DFT results

We ran DD-RSH-CAM with spin-orbit coupling on IrPTe (space group Pbca) and found that its calculated bandgap difference (lowest direct − fundamental, DD-RSH-CAM) is 0.05 eV.